Pt3 Rh3 V2 in P-6m2
functional: r2SCAN
real part ε<sub>1</sub> of the complex permittivity for 633 nm light: 5.6
imaginary relative permittivity (2nk) at 633 nm: 60